Computed values

| formula | space group | case | functional | result |
|---|---|---|---|---|
| HfZrCN | I41md | - | HISS | DOS near E<sub>F</sub> (about ±0.2 eV) 0.168 states/eV per atom |
| Bi2 Ga3 In1 P2 | P-4m2 | - | mTASK | DOS near E<sub>F</sub> (about ±0.2 eV) 0.045 states/eV per atom |
| PtCu3 | Cmmm | - | r²SCAN | DOS near E<sub>F</sub> (about ±0.2 eV) 0.309 states/eV per atom; avg. Fermi velocity v<sub>F</sub> 7.488 10⁵ m/s; polycrystalline shear modulus in the Voigt-Reuss-Hill approximation 64.07 GPa; E<sub>VRH</sub> 172.6 GPa; ν<sub>H</sub> 0.347; polycrystalline longitudinal sound velocity 4.643 km s⁻¹ |
| Nb5 Ru1 | P4/mmm | - | PBEsol | DOS near E<sub>F</sub> (about ±0.2 eV) 0.780 states/eV per atom |
| CdSe | Fm-3m | +1.2% biaxial strain in the (110) plane | r²SCAN | DOS near E<sub>F</sub> (about ±0.2 eV) 0.144 states/eV per atom; elastic strain energy 2.419 meV per atom; mean in-plane normal stress in the tension-positive convention 1.383 GPa; avg. Fermi velocity v<sub>F</sub> 3.072 10⁵ m/s |
| hcp Ag | P6<sub>3</sub>/mmc | (11-20)-plane biaxial strain: +2%, cell clamped out of plane | PBEsol | DOS near E<sub>F</sub> (about ±0.2 eV) 0.285 states/eV per atom; avg. Fermi velocity v<sub>F</sub> 13.40 10⁵ m/s; elastic strain energy 10.35 meV per atom; mean in-plane normal stress in the tension-positive convention 4.737 GPa |
| TaNi5 | F-43m | - | HSE06 | DOS near E<sub>F</sub> (about ±0.2 eV) 0.435 states/eV per atom |
| Hf1 Pt4 | I4/m | constrained to the VPt<sub>4</sub> lattice | HSE06 | DOS near E<sub>F</sub> (about ±0.2 eV) 0.637 states/eV per atom |
| C1 Ta2 Zr1 | Cmmm | - | HSEsol | DOS near E<sub>F</sub> (about ±0.2 eV) 0.455 states/eV per atom; avg. Fermi velocity v<sub>F</sub> 4.488 10⁵ m/s |
| Hg1 Mg2 N2 | I4/mmm | - | r2SCAN-L | DOS near E<sub>F</sub> (about ±0.2 eV) 0.206 states/eV per atom |
| Ca2 Sr1 Zn1 | P4/mmm | - | r2SCAN+rVV10 | DOS near E<sub>F</sub> (about ±0.2 eV) 0.936 states/eV per atom; avg. Fermi velocity v<sub>F</sub> 3.813 10⁵ m/s |
| Al2 Au1 Pd1 Ta2 | C2/m | - | mBEEF | DOS near E<sub>F</sub> (about ±0.2 eV) 0.531 states/eV per atom |
| Ag2 Sc1 Zn1 | Fm-3m | - | PBEsol | DOS near E<sub>F</sub> (about ±0.2 eV) 0.598 states/eV per atom; avg. Fermi velocity v<sub>F</sub> 5.281 10⁵ m/s; polycrystalline shear modulus in the Voigt-Reuss-Hill approximation 23.92 GPa; E<sub>VRH</sub> 66.59 GPa; c<sub>11</sub> 113.9 GPa; c<sub>12</sub> 97.11 GPa |
| Mn1 V3 | P4/mmm | - | LDA+SOC | DOS near E<sub>F</sub> (about ±0.2 eV) 0.794 states/eV per atom; avg. Fermi velocity v<sub>F</sub> 4.591 10⁵ m/s |
| MgScPdCu | F-43m | - | HSE12s | DOS near E<sub>F</sub> (about ±0.2 eV) 0.551 states/eV per atom; avg. Fermi velocity v<sub>F</sub> 6.685 10⁵ m/s |
| Pd2 Si1 | Immm | constrained to the Cu<sub>2</sub>Si lattice | rVV10 | DOS near E<sub>F</sub> (about ±0.2 eV) 0.476 states/eV per atom; avg. Fermi velocity v<sub>F</sub> 6.881 10⁵ m/s |
| Ba2IrO4 | I4/mmm | +3.6% shear strain between [100] and [001] | HSE06 | DOS near E<sub>F</sub> (about ±0.2 eV) 0.395 states/eV per atom; elastic strain energy 2.756 meV per atom; shear stress τ 1.649 GPa |
| Pd1 Pt1 Ta2 | Cmmm | +0.5% (001) biaxial strain | WC | DOS near E<sub>F</sub> (about ±0.2 eV) 0.650 states/eV per atom; avg. Fermi velocity v<sub>F</sub> 5.389 10⁵ m/s |
| AlB2-type ZrB<sub>2</sub> | - | uniaxial [1-100] strain of -2.4%, laterally clamped | PBEsol | DOS near E<sub>F</sub> (about ±0.2 eV) 0.096 states/eV per atom; elastic strain energy 11.24 meV per atom; axial stress under uniaxial loading (tensile positive) -15.25 GPa |
| Al1 Bi4 In4 P1 | I-4m2 | - | PBEsol | DOS near E<sub>F</sub> (about ±0.2 eV) 0.069 states/eV per atom; polycrystalline shear modulus in the Voigt-Reuss-Hill approximation 16.97 GPa; E<sub>VRH</sub> 44.79 GPa; c<sub>11</sub> 66.63 GPa; c<sub>12</sub> 25.09 GPa; c<sub>13</sub> 33.29 GPa |
| Cd1 La1 Sn1 | P6<sub>3</sub>/mmc | - | optB88-vdW | DOS near E<sub>F</sub> (about ±0.2 eV) 0.642 states/eV per atom |
| Fe2Co | I4/mmm | at 4 GPa | r2SCAN+rVV10 | DOS near E<sub>F</sub> (about ±0.2 eV) 0.363 states/eV per atom; avg. Fermi velocity v<sub>F</sub> 5.878 10⁵ m/s; spin polarization P close to the Fermi level -23.35 %; max. atomic spin moment m<sub>s</sub> 2.904 μB |
| Au4 Nb1 | I4/m | - | PBEsol | DOS near E<sub>F</sub> (about ±0.2 eV) 0.927 states/eV per atom; polycrystalline shear modulus in the Voigt-Reuss-Hill approximation 31.93 GPa; E<sub>VRH</sub> 90.73 GPa; c<sub>11</sub> 223.5 GPa; c<sub>12</sub> 176.1 GPa; c<sub>13</sub> 174.1 GPa |
| C3 Mo2 Ti2 | C2/m | +2.25% (001) biaxial strain | AM05 | DOS near E<sub>F</sub> (about ±0.2 eV) 0.396 states/eV per atom; elastic strain energy 17.18 meV per atom; mean in-plane normal stress in the tension-positive convention 10.41 GPa |